As measured, unstrained ZnGeN2 (orthorhombic, Pna21) has a band gap of 3.3 eV (direct). According to optB88-vdW, orthorhombic zinc germanium nitride in Pna21 (ε_[100] = +2.25%, uniaxial) has a calculated energy gap of 1.83 eV. At the LAK level, WCr4Mo2 in R-3m shows a calculated energy gap of 0.00 eV. According to PBEsol+SOC, CsLuS2 in R-3m has a calculated energy gap of 1.76 eV. According to PBEsol, NaTiSe2 in C2/c (remark: doubtful: it relaxed to a cell whose proportions differ from the given one's by over 8%) has a calculated energy gap of 0.00 eV.